Simulation summary

GGA-PBEsol gives NbLu2LaO7 (space group Cmcm) (remark: doubtful: the cell and its end members may not have kept one structure) an energy of mixing from La3NbO7 and Lu3NbO7 in the Cmcm structure of -39.73 meV/atom.

GGA-PBEsol gives LaLu5Nb2O14 (space group C2/m) (remark: doubtful: the cell and its end members may not have kept one structure) an energy of mixing from La3NbO7 and Lu3NbO7 in the Cmcm structure of -23.26 meV/atom.